First-principles data

Q: What does r2SCAN+rVV10 give for the reaction Al-N-H* + TaCl5 → Al-N-TaCl4* + HCl (next cycle's ligand exchange; following N-H* + AlMe3 → N-AlMe2* + CH4 and then N-AlMe2* + NH3 → N-AlMe(NH2)* + CH4 and then N-AlMe(NH2)* + NH3 → N-Al(NH2)2* + CH4; the grafted Al is bonded to one N and two NH2 of the surface) on β-Si$_3$N$_4$(0001) surface with 6.0 NH$_2$/nm² and 6.0 NH/nm² (1.50 nm² cell)?
A: The zero-point correction to E$_{TS}$ − E(separated reactants) is -0.11 eV and the zero-point energy correction to the reaction energy (separated reactants to separated products) is -0.13 eV.

Q: What does r2SCAN+rVV10 give for the etch step (*Si)2(*SiH)Si(NH2) + HCl(g) → (*Si)2SiCl(NH2) + *SiH2 (HCl breaking the Si-Si dimer bond) on Si(100)-(2×1):H with one H per dimer atom (1.18 nm² cell)?
A: The zero-point energy difference, transition state minus isolated reactants is -0.01 eV and the zero-point energy difference, product minus isolated reactants is 0.09 eV.